DFT results

single S atom adsorbed on Cu(111) by DFT-PBEsol (remark: the same calculation in r2SCAN+rVV10 missed its lab check on barriers) => lowest hopping diffusion barrier 0.163 eV